Simulation summary

Compound & Symmetry & Method & Result \\
\hline
Y₂Ir₃AuSi₄ & P4̄m2 & r²SCAN & resistivity–mean free path product along the worst axis 55.8 ×10⁻¹⁶ Ω m² \\
Ca₃AgSn₃ & C2/m & r²SCAN & resistivity–mean free path product along the worst axis 125 ×10⁻¹⁶ Ω m² \\
Ti2Ta4Ga3C3 & C2/c & r²SCAN & resistivity–mean free path product along the worst axis 23.8 ×10⁻¹⁶ Ω m² \\
CaLa₂Co₂ & Cmmm & r²SCAN & resistivity–mean free path product along the worst axis 70.7 ×10⁻¹⁶ Ω m² \\
ZrCo5B2 & Immm & r²SCAN & resistivity–mean free path product along the worst axis 18.2 ×10⁻¹⁶ Ω m²; transport spin polarization P_t 21 % \\
Ca₃MgSc₃Se₈ & R3̄m & r²SCAN & resistivity–mean free path product along the worst axis 44.7 ×10⁻¹⁶ Ω m² \\
Y₃ZnAl₃ & C2/m & r²SCAN & resistivity–mean free path product along the worst axis 35.7 ×10⁻¹⁶ Ω m²; transport spin polarization P_t 16 % \\
Fe2AlGe & P4/mmm & r²SCAN & resistivity–mean free path product along the worst axis 19.1 ×10⁻¹⁶ Ω m² \\
Ba2Ag5Sn3 & Ibam & r²SCAN & resistivity–mean free path product along the worst axis 34.7 ×10⁻¹⁶ Ω m² \\
Sr2YIn3 & Cmmm & r²SCAN & resistivity–mean free path product along the worst axis 26.7 ×10⁻¹⁶ Ω m² \\
Yb2InGe2 & P4/mbm & r²SCAN & resistivity–mean free path product along the worst axis 20.1 ×10⁻¹⁶ Ω m² \\
MgIrSb & Pnma & r²SCAN & resistivity–mean free path product along the worst axis 19.7 ×10⁻¹⁶ Ω m² \\
AuAl & P2₁/m & r²SCAN & resistivity–mean free path product along the worst axis 19.6 ×10⁻¹⁶ Ω m² \\
Y3Rh7Ge4 & C2/m & r²SCAN & resistivity–mean free path product along the worst axis 37.8 ×10⁻¹⁶ Ω m² \\
Hf₅Mn₄Al & P4/mmm & r²SCAN & resistivity–mean free path product along the worst axis 120 ×10⁻¹⁶ Ω m² \\
La2IrIn & Cmcm & r²SCAN & resistivity–mean free path product along the worst axis 41.7 ×10⁻¹⁶ Ω m² \\
Mg₃Ag₄In & R3̄m & r²SCAN & resistivity–mean free path product along the worst axis 12.8 ×10⁻¹⁶ Ω m² \\
Ir₂ZnSi & P4/mmm & r²SCAN & resistivity–mean free path product along the worst axis 14.5 ×10⁻¹⁶ Ω m² \\
Ti₃Mn₂Pd & P4/mmm & r²SCAN & resistivity–mean free path product along the worst axis 32.3 ×10⁻¹⁶ Ω m² \\
NiPd₂Sn₄ & R3̄m & r²SCAN & resistivity–mean free path product along the worst axis 22.8 ×10⁻¹⁶ Ω m² \\
CaPdAgZn & R3m & r²SCAN & resistivity–mean free path product along the worst axis 18.3 ×10⁻¹⁶ Ω m² \\
Sc₄AgAu₂Ga & R3̄m & r²SCAN & resistivity–mean free path product along the worst axis 13.4 ×10⁻¹⁶ Ω m² \\
SrLa₂Ge₆ & P6/mmm & r²SCAN & resistivity–mean free path product along the worst axis 18.0 ×10⁻¹⁶ Ω m² \\
Zr₅Mn₄In & P4/mmm & r²SCAN & resistivity–mean free path product along the worst axis 103 ×10⁻¹⁶ Ω m² \\